Simulation summary

formula  system  method  remark  quadrupole coupling eQVzz/h of ⁹¹Zr [MHz]
monoclinic ZrO₂  titanium–fluorine defect pair (Ti_Zr–F_O), charge 0, spin 1/2, on the O site with 3 Zr at a mean 2.09 Å, about C1 symmetry, nucleus: Zr with 7 O at 2.06 to 2.29 Å, 3.38 Å from the atom with the most spin  r2SCAN on HSE06 geometries  not checked against measurements  -20.7